Computed values

1. In3AsS2 in Immm, (100) surface, 7.9 Å film: TASK (remark: doubtful) work function 4.43 eV
2. Co$_{6}$Ga$_{5}$Ge(010) surface in Cmmm, 18.1 Å thin film: DFT (r2SCAN) (remark: doubtful) work function 4.73 eV
3. InGa$_{2}$Al$_{2}$Sb$_{5}$ in Cm: optPBE-vdW calculated E$_{gap}$ 0.37 eV
4. Ti$_{8}$ZnSb$_{2}$ in C2/m: r2SCAN+D3(BJ) D(E) averaged from about 0.4 eV below to about 0.4 eV above E$_{F}$ 1.039 states/eV per atom
5. ScNiCu(100) surface in Cmcm, 3.9 Å thin film: DFT-LDA D(E) averaged from about 0.2 eV below to about 0.2 eV above E$_{F}$ 0.691 states/eV per atom
6. SrMgGe$_{3}$(001) surface in Cmcm, 6.1 Å thin film: DFT (r2SCAN) (remark: doubtful: it includes the strain energy of another functional's geometry) γ$_{surf}$ 0.70 J m⁻²
7. HfTi$_{2}$C$_{2}$N in I4mm: hybrid DFT (HSE06) calculated E$_{gap}$ 0.00 eV
8. Hf2ZrTiO8 in P-42m: HISS calculated widest band gap in the vicinity of the Fermi level 6.083 eV, calculated gap between the highest occupied and lowest unoccupied levels 6.083 eV
9. PdSe6I2 in P-1, sheet, 3 layers: r2SCAN+D3(BJ)-ATM calculated E$_{gap}$ 0.92 eV
10. Sc3Ru2Al in P4/mmm: DFT (r2SCAN) lattice parameter a 3.264 Å, c 9.805 Å, density ρ 5.787 g/cm³, average nearest-neighbor distance ⟨d$_{NN}$⟩ 2.773 Å, minimum atomic pair distance r$_{min}$ 2.715 Å
11. InGaPSb(100) surface in Pmm2, 10.5 Å thin film: DFT (r2SCAN) E$_{vac}$ − E$_{CBM}$ 3.97 eV
12. Ba$_{2}$PtGa in R3m: HISS D(E) averaged from about 0.2 eV below to about 0.2 eV above E$_{F}$ 0.896 states/eV per atom